Calculated properties

| Crystal | Case | Functional | Remark | Result |
|---|---|---|---|---|
| a-In-Ga-O (In:Ga = 3:1) containing an O_i defect | at a site where it rests at charge 0 as a peroxide ion, with O bonded to In at 2.11 Å, In at 2.13 Å, and O bonded to In at 2.12 Å, Ga at 2.14 Å | HSE06 (relaxed in HSE06) | a learned potential made the glass; not checked against measurements, and a related check on crystals missed; one site in one model; includes a lasting rearrangement of the glass | E<sub>CBM</sub> - E(−/0) 0.12 eV; E(2−/0) - E<sub>VBM</sub> 1.63 eV; acceptor ionization energy (−/0) 2.18 eV |
| interstitial O in amorphous In-Ga-Zn oxide (In:Ga:Zn = 2:3:1) | at a site where it rests at charge 0 as a peroxide ion, with O bonded to In at 2.13 Å, In at 2.19 Å, and O bonded to Ga at 2.00 Å, Zn at 2.01 Å | HSE06 hybrid DFT | a learned potential made the glass; not checked against measurements, and a related check on crystals missed; a single hole may be bound too weakly; one site in one model | E<sub>CBM</sub> - E(−/0) 0.07 eV; E<sub>CBM</sub> - E(2−/−) 1.61 eV; acceptor ionization energy (−/0) 2.60 eV; E(2−/−) - E<sub>VBM</sub> 1.06 eV |